Calculated properties

(10-10)-oriented Ta2AuAl3 surface (P6_3/mmc) by r²SCAN => WF 4.60 eV
Mg2MoO4 (P4_122) by r2SCAN+U => shear modulus of elasticity 66 GPa, elastic modulus 172 GPa
Ga2SnO4 (Ama2), H interstitial by r2SCAN, against HSE06's band edges => donor depth below Ec 1.61 eV, trap depth of the deepest defect level, relative to the nearest band edge 1.61 eV, acceptor CTL w.r.t. VBM 2.56 eV, defect formation energy of the +1 hydrogen interstitial at the valence band edge with respect to gaseous H2 -0.97 eV
NbPd6Au5 (Cmmm) by RPBE (remark: on (010)) => double-layer capacitance (RPBE) 14.1 μF/cm², zero-charge potential calculated with the RPBE functional 0.08 V